Simulation summary

| Formula | Symmetry | Theory | Theoretical band gap Eg [eV] |
|---|---|---|---|
| Ag1 Au1 In2 Zr8 | C2/m | HSE06 | 0.00 |